Computed values

According to harmonic transition-state theory on r²SCAN+rVV10//rev-vdW-DF2, the reaction Zr(CH3O)(MeCp)(CH3)* → Zr(CH3O)(MeCp)* + CH3* on Al-terminated D023-ZrAl3(110) (remark: the same calculation in rev-vdW-DF2 missed its lab check on barriers) has a base-10 logarithm of the forward reaction rate constant in s⁻¹ at 200 °C of 9.5, a base-10 logarithm of the forward reaction rate constant in s⁻¹ at 300 °C of 10.2, a base-10 logarithm of the forward reaction rate constant in s⁻¹ at 400 °C of 10.7 and a log10 of the backward rate constant in site⁻¹ s⁻¹ at 300 °C and unit coverages of 7.2.
At the harmonic transition-state theory on optB88-vdW//rev-vdW-DF2 level, the reaction Al(C2H5)2(dmap)* → Al(C2H5)2* + dmap* on Al-terminated NiAl(100) (dmap: 1-dimethylamino-2-propoxide) (remark: the same calculation in rev-vdW-DF2 missed its lab check on barriers) shows a base-10 logarithm of the forward reaction rate constant in s⁻¹ at 200 °C of 9.2, a base-10 logarithm of the forward reaction rate constant in s⁻¹ at 300 °C of 9.9, a base-10 logarithm of the forward reaction rate constant in s⁻¹ at 400 °C of 10.4, a log10 of the backward rate constant in site⁻¹ s⁻¹ at 300 °C and unit coverages of 7.0 and a log10 of the fraction of gas-phase collisions with the surface that lead to reaction at 300 °C of 0.0.
At the harmonic transition-state theory on optB88-vdW//rev-vdW-DF2 level, the reaction Ir(C2H4)2(acac)* → Ir(C2H4)2* + acac* on Ir(111) precovered with 2.5 acac per nm² (1.61 nm² cell, acac: acetylacetonate) (remark: the same calculation in rev-vdW-DF2 missed its lab check on clean surfaces' barriers; the barrier may be far too high, as the path may not begin at the reactant's lowest pose; may be too fast, as any rise to the separated fragments isn't counted) shows a base-10 logarithm of the forward reaction rate constant in s⁻¹ at 200 °C of -5.9, a base-10 logarithm of the forward reaction rate constant in s⁻¹ at 300 °C of -3.3, a base-10 logarithm of the forward reaction rate constant in s⁻¹ at 400 °C of -1.4 and a base-10 logarithm of the reaction probability per incident gas molecule at 300 °C, if not blocked by the layer of -11.8.
At the harmonic transition-state theory on optB88-vdW//rev-vdW-DF2 level, Zr(CH3)2* → Zr(CH3)* + CH3* on the Si-terminated ZrSi2(021) surface (c < a < b) (remark: the same calculation in rev-vdW-DF2 missed its lab check on barriers; the barrier may be too low, as DFT didn't follow the whole path) shows a base-10 logarithm of the forward reaction rate constant in s⁻¹ at 200 °C of 9.7, a base-10 logarithm of the forward reaction rate constant in s⁻¹ at 300 °C of 10.2, a base-10 logarithm of the forward reaction rate constant in s⁻¹ at 400 °C of 10.5 and a log10 of the backward rate constant in site⁻¹ s⁻¹ at 300 °C and unit coverages of 4.3.
According to harmonic transition-state theory on rev-vdW-DF2, the reaction AlH(CH3)2* → Al(CH3)2* + H* on Al/Sc-terminated Al3Sc(111) precovered with 2.5 (MeCp) per nm² (2.03 nm² cell) (remark: this method missed its lab check on clean surfaces' barriers; the surface itself rearranges; the layer rearranges into a higher form than its reference, and a lower one may exist; may include a further rebuilding of the surface) has a base-10 logarithm of the forward reaction rate constant in s⁻¹ at 200 °C of 10.3, a base-10 logarithm of the forward reaction rate constant in s⁻¹ at 300 °C of 10.7, a base-10 logarithm of the forward reaction rate constant in s⁻¹ at 400 °C of 11.0, a log10 of the backward rate constant in site⁻¹ s⁻¹ at 300 °C and unit coverages of 9.6 and a base-10 logarithm of the reaction probability per incident gas molecule at 300 °C, if not blocked by the layer of 0.0.
At the harmonic transition-state theory on optB88-vdW//rev-vdW-DF2 level, the reaction Ru(acac)2(CO)2* → Ru(acac)2(CO)* + CO* on Ru(10-15) precovered with 5.9 CO per nm² (1.69 nm² cell, acac: acetylacetonate) (remark: the same calculation in rev-vdW-DF2 missed its lab check on clean surfaces' barriers; may be too fast, as any rise to the separated fragments isn't counted) shows a base-10 logarithm of the forward reaction rate constant in s⁻¹ at 200 °C of 12.2, a base-10 logarithm of the forward reaction rate constant in s⁻¹ at 300 °C of 12.3 and a base-10 logarithm of the forward reaction rate constant in s⁻¹ at 400 °C of 12.4.
According to harmonic transition-state theory on r²SCAN+rVV10//rev-vdW-DF2, the reaction Ni(iPr-amd)2* → Ni(iPr-amd)* + iPr-amd* on Al-terminated Ni2Al3(10-11) (iPr-amd: N,N'-diisopropylacetamidinate) (remark: the same calculation in rev-vdW-DF2 missed its lab check on barriers) has a base-10 logarithm of the forward reaction rate constant in s⁻¹ at 200 °C of 6.5, a base-10 logarithm of the forward reaction rate constant in s⁻¹ at 300 °C of 7.7, a base-10 logarithm of the forward reaction rate constant in s⁻¹ at 400 °C of 8.6, a log10 of the backward rate constant in site⁻¹ s⁻¹ at 300 °C and unit coverages of -5.8 and a log10 of the fraction of gas-phase collisions with the surface that lead to reaction at 300 °C of 0.0.
According to harmonic transition-state theory on RPBE//rev-vdW-DF2, the reaction Cu(Me-amd)* → Cu* + Me-amd* on Al-terminated θ-CuAl2(001) precovered with 21.9 Cu per nm² (1.46 nm² cell, Me-amd: N,N'-dimethylacetamidinate) (remark: the surface itself rearranges; the layer rearranges into a lower form than its reference; an adsorbed state may be short-lived; the layer has a lower arrangement that the search missed; the barrier may be too high, as the path starts above the reactants' lowest state; counts from the reactant's rearranged layer; the top may be too high, as its layer is in a higher form than the reactant's; the layer is metastable; may be too fast, as any rise to the separated fragments isn't counted) has a base-10 logarithm of the forward reaction rate constant in s⁻¹ at 200 °C of 2.4, a base-10 logarithm of the forward reaction rate constant in s⁻¹ at 300 °C of 4.3 and a base-10 logarithm of the forward reaction rate constant in s⁻¹ at 400 °C of 5.6.
At the harmonic transition-state theory on optB88-vdW//rev-vdW-DF2 level, the reaction Rh(cod)(Cp)* → Rh(cod)* + (Cp)* on Rh(211) precovered with 11.2 H per nm² (1.78 nm² cell, cod: 1,5-cyclooctadiene) (remark: the same calculation in rev-vdW-DF2 missed its lab check on clean surfaces' barriers; an adsorbate's ring lies on the surface, and has nearly left its metal; the barrier may be too high, as the path starts above the reactants' lowest state; may be too fast, as any rise to the separated fragments isn't counted) shows a base-10 logarithm of the forward reaction rate constant in s⁻¹ at 200 °C of 2.2, a base-10 logarithm of the forward reaction rate constant in s⁻¹ at 300 °C of 4.0 and a base-10 logarithm of the forward reaction rate constant in s⁻¹ at 400 °C of 5.2.
At the harmonic transition-state theory on rev-vdW-DF2 level, the reaction Mo((CH3)3CN)2(N(CH3)2)2* → Mo((CH3)3CN)(N(CH3)2)2* + (CH3)3CN* on Mo(321) precovered with 1.8 (CH3)3CN per nm² (1.67 nm² cell) (remark: this method missed its lab check on clean surfaces' barriers; it may split as it lands; may be too fast, as any rise to the separated fragments isn't counted) shows a base-10 logarithm of the forward reaction rate constant in s⁻¹ at 200 °C of 5.8, a base-10 logarithm of the forward reaction rate constant in s⁻¹ at 300 °C of 6.8 and a base-10 logarithm of the forward reaction rate constant in s⁻¹ at 400 °C of 7.6.
According to harmonic transition-state theory on rev-vdW-DF2, SiHI2* → SiHI* + I* on the Si/Ti-terminated C54-TiSi2(131) surface (lattice parameters a < b < c) (remark: this method missed its lab check on barriers) has a base-10 logarithm of the forward reaction rate constant in s⁻¹ at 200 °C of 12.2, a base-10 logarithm of the forward reaction rate constant in s⁻¹ at 300 °C of 12.3, a base-10 logarithm of the forward reaction rate constant in s⁻¹ at 400 °C of 12.4 and a log10 of the backward rate constant in site⁻¹ s⁻¹ at 300 °C and unit coverages of 5.9.
According to harmonic transition-state theory on rev-vdW-DF2, the reaction Al(iPr-amd)I* → Al(iPr-amd)* + I* on Al/Cu-terminated η2-CuAl(001) (axes b < c < a) (iPr-amd: N,N'-diisopropylacetamidinate) (remark: this method missed its lab check on barriers) has a base-10 logarithm of the forward reaction rate constant in s⁻¹ at 200 °C of 8.1, a base-10 logarithm of the forward reaction rate constant in s⁻¹ at 300 °C of 8.9, a base-10 logarithm of the forward reaction rate constant in s⁻¹ at 400 °C of 9.5 and a log10 of the backward rate constant in site⁻¹ s⁻¹ at 300 °C and unit coverages of 11.1.
According to harmonic transition-state theory on RPBE//rev-vdW-DF2, the reaction RuCl4* + H* → RuCl3* + HCl* on Ru/Si-terminated CsCl-type RuSi(110) precovered with 12.3 H per nm² (0.97 nm² cell) (remark: the surface itself rearranges; the layer rearranges into a higher form than its reference, and a lower one may exist; may be too fast, as any rise to the separated fragments isn't counted) has a base-10 logarithm of the per-site forward rate constant in s⁻¹ at 200 °C and unit coverages of 13.0, a base-10 logarithm of the per-site forward rate constant in s⁻¹ at 300 °C and unit coverages of 13.1 and a base-10 logarithm of the per-site forward rate constant in s⁻¹ at 400 °C and unit coverages of 13.1.
According to harmonic transition-state theory on RPBE//rev-vdW-DF2, the elementary step C2H2* → CHC* + H* on the Si-terminated (210) surface of HfSi (cell with b < c < a) (remark: the barrier may be too low, as DFT didn't follow the whole path) has a base-10 logarithm of the forward reaction rate constant in s⁻¹ at 200 °C of 1.2, a base-10 logarithm of the forward reaction rate constant in s⁻¹ at 300 °C of 3.4, a base-10 logarithm of the forward reaction rate constant in s⁻¹ at 400 °C of 5.0, a log10 of the backward rate constant in site⁻¹ s⁻¹ at 300 °C and unit coverages of 7.2 and a log10 of the fraction of gas-phase collisions with the surface that lead to reaction at 300 °C of -0.3.
According to harmonic transition-state theory on optB88-vdW//rev-vdW-DF2, the reaction Ni(CH3N(CH3)CH2C(CH3)O)* → Ni* + CH3N(CH3)CH2C(CH3)O* on Ni/Si-terminated NiSi(010) (axes b < a < c) (remark: the same calculation in rev-vdW-DF2 missed its lab check on barriers; the barrier may be too low, as DFT didn't follow the whole path) has a base-10 logarithm of the forward reaction rate constant in s⁻¹ at 200 °C of 6.2, a base-10 logarithm of the forward reaction rate constant in s⁻¹ at 300 °C of 7.4, a base-10 logarithm of the forward reaction rate constant in s⁻¹ at 400 °C of 8.2 and a log10 of the backward rate constant in site⁻¹ s⁻¹ at 300 °C and unit coverages of 5.9.
According to harmonic transition-state theory on rev-vdW-DF2, the reaction Co(tmeda)Cl* + AlH3Cl* → CoH(tmeda)Cl* + AlH2Cl* on Al/Co-terminated CoAl(110) (tmeda: tetramethylethylenediamine) (remark: this method missed its lab check on barriers; a lower minimum lies just before the saddle; only an estimate, as no saddle converged) has a base-10 logarithm of the per-site forward rate constant in s⁻¹ at 200 °C and unit coverages of 13.0, a base-10 logarithm of the per-site forward rate constant in s⁻¹ at 300 °C and unit coverages of 13.1 and a base-10 logarithm of the per-site forward rate constant in s⁻¹ at 400 °C and unit coverages of 13.1.
According to harmonic transition-state theory on r²SCAN+rVV10//rev-vdW-DF2, Al(CH3)F2(a) → AlF2(a) + CH3(a), RuAl(110), Al/Ru termination (remark: the same calculation in rev-vdW-DF2 missed its lab check on barriers; the slab's lower magnetic state isn't used) has a base-10 logarithm of the forward reaction rate constant in s⁻¹ at 200 °C of 12.3, a base-10 logarithm of the forward reaction rate constant in s⁻¹ at 300 °C of 12.4, a base-10 logarithm of the forward reaction rate constant in s⁻¹ at 400 °C of 12.4, a log10 of the backward rate constant in site⁻¹ s⁻¹ at 300 °C and unit coverages of 11.3 and a log10 of the fraction of gas-phase collisions with the surface that lead to reaction at 300 °C of 0.0.
According to harmonic transition-state theory on r²SCAN+rVV10//rev-vdW-DF2, the reaction Co(tmeda)(CH3)Cl* → Co(tmeda)Cl* + CH3* on Co(0001) (tmeda: tetramethylethylenediamine) (remark: the same calculation in rev-vdW-DF2 missed its lab check on barriers; only an estimate, as no saddle converged) has a base-10 logarithm of the forward reaction rate constant in s⁻¹ at 200 °C of 7.0, a base-10 logarithm of the forward reaction rate constant in s⁻¹ at 300 °C of 7.9 and a base-10 logarithm of the forward reaction rate constant in s⁻¹ at 400 °C of 8.6.
At the harmonic transition-state theory on rev-vdW-DF2 level, Si3H8* → SiH3SiH2SiH2* + H* on Cl-precovered, Si-terminated tetragonal WSi2(112) (8.0 Cl/nm²) (1.24 nm² cell) (remark: this method missed its lab check on clean surfaces' barriers; the surface itself rearranges; the layer rearranges into a lower form than its reference; the layer has a lower arrangement that the search missed; counts from the reactant's rearranged layer; the top may be too high, as its layer is in a higher form than the reactant's; may include a further rebuilding of the surface) shows a base-10 logarithm of the forward reaction rate constant in s⁻¹ at 200 °C of 3.4, a base-10 logarithm of the forward reaction rate constant in s⁻¹ at 300 °C of 4.6 and a base-10 logarithm of the forward reaction rate constant in s⁻¹ at 400 °C of 5.5.
At the harmonic transition-state theory on rev-vdW-DF2 level, the dissociation of SiH3N(C(CH3)(NCH3))(CH3)* into Me-amd* and SiH3* on Co/Si-terminated CoSi2(110) (Me-amd: N,N'-dimethylacetamidinate) (remark: this method missed its lab check on barriers; it probably has a faster way to split; DFT didn't follow the whole path) shows a base-10 logarithm of the forward reaction rate constant in s⁻¹ at 200 °C of 11.4, a base-10 logarithm of the forward reaction rate constant in s⁻¹ at 300 °C of 11.6, a base-10 logarithm of the forward reaction rate constant in s⁻¹ at 400 °C of 11.7, a log10 of the backward rate constant in site⁻¹ s⁻¹ at 300 °C and unit coverages of -2.8 and a log10 of the fraction of gas-phase collisions with the surface that lead to reaction at 300 °C of -0.2.
According to harmonic transition-state theory on rev-vdW-DF2, the reaction Ni(CH2CHCH2)(Cp)* → Ni(CH2CHCH2)* + (Cp)* on Ni-terminated δ-Ni2Si(100) (axes b < a < c) precovered with 2.9 N(CH3)2 per nm² (1.05 nm² cell) (remark: this method missed its lab check on clean surfaces' barriers; the layer rearranges into a higher form than its reference, and a lower one may exist; an adsorbate's ring lies on the surface, and has nearly left its metal; the barrier may be too high, as the path starts above the reactants' lowest state; may be too fast, as any rise to the separated fragments isn't counted) has a base-10 logarithm of the forward reaction rate constant in s⁻¹ at 200 °C of 2.2, a base-10 logarithm of the forward reaction rate constant in s⁻¹ at 300 °C of 4.1 and a base-10 logarithm of the forward reaction rate constant in s⁻¹ at 400 °C of 5.5.
At the harmonic transition-state theory on rev-vdW-DF2 level, the reaction Cu(hfac)2* + H* → Cu(hfac)* + Hhfac* on Cu(111) (Hhfac: hexafluoroacetylacetone (enol), hfac: hexafluoroacetylacetonate) (remark: this method missed its lab check on barriers; a lower path, on which other bonds change too, may exist; a lower minimum lies just before the saddle; only an estimate, as no saddle converged) shows a base-10 logarithm of the per-site forward rate constant in s⁻¹ at 200 °C and unit coverages of 2.0, a base-10 logarithm of the per-site forward rate constant in s⁻¹ at 300 °C and unit coverages of 4.0 and a base-10 logarithm of the per-site forward rate constant in s⁻¹ at 400 °C and unit coverages of 5.4.
At the harmonic transition-state theory on r²SCAN+rVV10//rev-vdW-DF2 level, the reaction Mo(NH2)I4* → Mo(NH)I4* + H* on Mo/N-terminated β-Mo2N(001) (remark: the same calculation in rev-vdW-DF2 missed its lab check on barriers; close to its periodic image, so may depend on the cell's size) shows a base-10 logarithm of the forward reaction rate constant in s⁻¹ at 200 °C of 0.5, a base-10 logarithm of the forward reaction rate constant in s⁻¹ at 300 °C of 2.8 and a base-10 logarithm of the forward reaction rate constant in s⁻¹ at 400 °C of 4.4.
At the harmonic transition-state theory on optB88-vdW//rev-vdW-DF2 level, CH3C(CH3)NH(a) → CH3C(CH2)NH(a) + H(a) on HfN(100)-Hf/N (remark: the same calculation in rev-vdW-DF2 missed its lab check on barriers; the barrier may be far too high, as the path may not begin at the reactant's lowest pose) shows a base-10 logarithm of the forward reaction rate constant in s⁻¹ at 200 °C of 3.7, a base-10 logarithm of the forward reaction rate constant in s⁻¹ at 300 °C of 5.5, a base-10 logarithm of the forward reaction rate constant in s⁻¹ at 400 °C of 6.8, a log10 of the backward rate constant in site⁻¹ s⁻¹ at 300 °C and unit coverages of -0.3 and a log10 of the fraction of gas-phase collisions with the surface that lead to reaction at 300 °C of 0.0.